With r2SCAN, we obtain for the (101) surface of TaPt (P4/mmm) (13.8 Å film) a density of states within about 0.2 eV of the Fermi level of 0.635 states/eV per atom. With r2SCAN, we obtain for a (110)-oriented film of NbRuRhAl (approximately 8 Å thick, with Ti on the outermost Al sites) a density of states within about 0.2 eV of the Fermi level of 0.745 states/eV per atom. Calculations on Sr4RhAg2 (C2/m) with r2SCAN yield a density of states within about 0.2 eV of the Fermi level of 0.571 states/eV per atom. Calculations on a (11-20) slab of Hf4Sb2AsP (P-3m1) (d_slab = 3.8 Å) with PBEsol yield a density of states within about 0.2 eV of the Fermi level of 0.596 states/eV per atom. Calculations on CuTe2Se2 (C2/c) with LDA yield a density of states within about 0.2 eV of the Fermi level of 0.403 states/eV per atom. Calculations on the (10-10) surface of MgScPd4Ga2 (R-3m) (3.8 Å film) with PBEsol yield a density of states within about 0.2 eV of the Fermi level of 0.461 states/eV per atom. Calculations on the (11-20) surface of MgLaSc2Pd4 (R-3m) (11.4 Å film) with r2SCAN yield a density of states within about 0.2 eV of the Fermi level of 0.682 states/eV per atom. With r2SCAN, we obtain for FeCo5 (P-62m) a density of states within about 0.2 eV of the Fermi level of 0.966 states/eV per atom, a spin polarisation near the Fermi level of -74.74 % and a largest spin moment on one atom of 2.736 μB. Calculations on an ultrathin sheet of Ta2WMo2S10 (Cm) (2 monolayers) with BEEF-vdW yield a density of states within about 0.2 eV of the Fermi level of 0.357 states/eV per atom. Calculations on a (010)-oriented film of Fe5Ni (thickness ≈ 15 Å, indexed as {110} in the underlying cubic cell, Ru substituted for the outermost Fe) with HSE06 (remark: doubtful: the result may owe much to the strain of another method's geometry) yield a density of states within about 0.2 eV of the Fermi level of 0.412 states/eV per atom, a spin polarisation near the Fermi level of -31.85 % and a largest spin moment on one atom of 3.111 μB. Calculations on a (10-10) slab of BaTaSe3 (P63/mmc) (d_slab = 12.3 Å) with GAM yield a density of states within about 0.2 eV of the Fermi level of 0.404 states/eV per atom. With HSE12s+SOC, we obtain for a (100) slab of TaRuRhGe (I-4m2) (d_slab = 8.0 Å) a density of states within about 0.2 eV of the Fermi level of 0.529 states/eV per atom. With HSE06, we obtain for the (100) surface of Pd5Te (Cmmm) (8.1 Å film) a density of states within about 0.2 eV of the Fermi level of 0.570 states/eV per atom. With PBEsol, we obtain for Sr2CoPtO6 (I4/m) a density of states within about 0.2 eV of the Fermi level of 0.599 states/eV per atom, a spin polarisation near the Fermi level of -55.61 %, a shear modulus (Hill average) of 51.19 GPa, a Young's modulus (Hill average) of 137.5 GPa, an elastic constant C11 of 277.8 GPa and an elastic constant C12 of 125.0 GPa. Calculations on a (110) slab of LaYAl2 (P4/mmm) (d_slab = 15.5 Å) with PBEsol yield a density of states within about 0.2 eV of the Fermi level of 0.537 states/eV per atom. Calculations on a (100) slab of BaAg2Bi2 (P4/nmm) (d_slab = 4.9 Å) with optB88-vdW (remark: doubtful) yield a density of states within about 0.2 eV of the Fermi level of 0.290 states/eV per atom. With r2SCAN, we obtain for a (100) slab of BaCaSb (P4/nmm) (d_slab = 12.3 Å) a density of states within about 0.2 eV of the Fermi level of 0.985 states/eV per atom. With PBEsol, we obtain for Ge2SnTe4 (C2/m) a density of states within about 0.2 eV of the Fermi level of 0.375 states/eV per atom, a shear modulus (Hill average) of 15.36 GPa, a Young's modulus (Hill average) of 40.61 GPa, a Poisson's ratio (Hill average) of 0.322, a longitudinal speed of sound in a polycrystal of 3.039 km/s and a transverse speed of sound in a polycrystal of 1.557 km/s. With PBEsol, we obtain for a (001) slab of Ti2WCu4Al (P21/m) (d_slab = 11.3 Å) a density of states within about 0.2 eV of the Fermi level of 0.819 states/eV per atom. With HSE06, we obtain for AuAsTe (C2/m) a density of states within about 0.2 eV of the Fermi level of 0.252 states/eV per atom. With PBEsol, we obtain for the (100) surface of Hf2RuSi2 (P4/mbm) (9.4 Å film) a density of states within about 0.2 eV of the Fermi level of 0.629 states/eV per atom. Calculations on a (11-20) slab of Mo4C3 (R3m) (d_slab = 6.0 Å) with HSE12 yield a density of states within about 0.2 eV of the Fermi level of 0.323 states/eV per atom. With rVV10, we obtain for a sheet of TiMoReS6 (Cm) (2 layers) a density of states within about 0.2 eV of the Fermi level of 0.215 states/eV per atom. With r2SCAN, we obtain for MgLaNiAl (Cmc21) a density of states within about 0.2 eV of the Fermi level of 0.369 states/eV per atom.